Si, Nb_Si, charge 0, spin 1/2, about D2d symmetry, nucleus: Si with 4 Si at 2.35 to 2.36 Å, 4.5 Å from the atom with the most spin, mean of 4 alike by PBEsol on HSE06 geometries (remark: the isotropic part lacks core polarization) → isotropic hyperfine constant a(²⁹Si) 1.13 MHz, b(²⁹Si) (A∥ = a + 2b) 0.18 MHz